DFT results

ωB97M-V/SMD//B3LYP-D4 run on Si–Si bond scission by NH₂O⁻ in water for the silicon model cluster Si(SiH₃)₂F–SiH₃, 3 additional explicit water molecules, 1 M etchant, associative mechanism (remark: this method missed its lab check) finished: relative electronic energy of the first intermediate (adduct, separated reactants = 0) = -87.9 kJ/mol, ΔEel(TS2, Si–O formation) vs. separated reactants = -70.3 kJ/mol, INT2 (adduct) electronic energy relative to infinitely separated reactants = -78.7 kJ/mol, electronic energy of the third transition state relative to the separated reactants (Si-Si breaks) = -50.5 kJ/mol, electronic energy of the third intermediate relative to the separated reactants, with the bond broken and a new group on the center = -76.4 kJ/mol, electronic energy ΔE of transition state 4 (H transfer) with respect to the free reactants = -61.1 kJ/mol